At the r²SCAN+rVV10 level, ordered Sn₀.₅Ge₀.₅S₂ [C2/m, no. 12] shows an elastic constant (C11) of 34.8 GPa, an elastic constant (C12) of 18.0 GPa, an elastic constant (C13) of 31.4 GPa, an elastic constant (C22) of 147 GPa, an elastic constant (C23) of 35.3 GPa and an elastic constant (C33) of 105 GPa.
At the r²SCAN level, Rh₂GeSb [P2₁/m, no. 11] shows an elastic constant (C11) of 296 GPa, an elastic constant (C12) of 124 GPa, an elastic constant (C13) of 118 GPa, an elastic constant (C22) of 229 GPa, an elastic constant (C23) of 119 GPa and an elastic constant (C33) of 215 GPa.